| crystal | space group | method | remark | net spin moment [Bohr magnetons per atom] |
|---|---|---|---|---|
| chalcopyrite CuBSe2 | I-42d, tetragonal | DFT-r2SCAN | - | 0.0 |
| Mn2FeGe3 | Cmmm, orthorhombic | DFT-r2SCAN | - | 1.0 |
| MgFe4Al | F-43m, cubic | DFT-r2SCAN | - | 1.6 |
| (SeOF3)(PF6) | Pnma, orthorhombic | HSE06+D3 | - | 0.0 |
| Zr3GeO8 | I-42m | r2SCANh | - | 0.0 |
| La2PtSi3 | P6/mmm | DFT-r2SCAN | - | 0.0 |
| AgGa3As2Se2 | P-4m2, tetragonal | DFT-r2SCAN | - | 0.0 |
| TaNiPt2 | Pmmn, orthorhombic | DFT-r2SCAN | - | 0.0 |
| Hf7N8 | P-1, triclinic | DFT-r2SCAN | - | 0.0 |
| Na2Sc2Sb2O | I4/mmm, tetragonal | DFT-r2SCAN | - | 0.0 |
| La3MnBi5 | P63/mcm, hexagonal | DFT-r2SCAN | - | 0.4 |
| AlGeSe3 | R-3, rhombohedral | rev-vdW-DF2 | - | 0.0 |
| HfOS | P213 | r2SCAN+rVV10 | - | 0.0 |
| SiNCl | Pca21 | DFT-r2SCAN | - | 0.0 |
| HfWTc2 | Fm-3m, cubic | DFT-r2SCAN | - | 0.0 |
| zinc pyroarsenate (Zn2As2O7) | C2/c, monoclinic | DFT-HSE06 | - | 0.0 |
| Ho3AlC3 | Pnma | DFT-r2SCAN | 4f moments left out | 0.0 |
| ZrIr | Cmcm, orthorhombic | DFT-r2SCAN | - | 0.0 |
| tin(IV) sulfide (SnS2) | Fd-3m, cubic | DFT-HSE06 | - | 0.0 |
| ikunolite (Bi4S3) | - | r2SCAN+rVV10 | - | 0.0 |
| BaAl4 | I4/mmm, tetragonal | DFT-r2SCAN | - | 0.0 |
| Nd2MnGa6 | Fm-3m, cubic | DFT-r2SCAN | 4f moments left out | 0.3 |
| Y4Ni3Al | Pmm2 | DFT-r2SCAN | - | 0.0 |
| BaCrF7 | P21/c, monoclinic | r2SCAN+U | the magnetic order is undecided | 0.2 |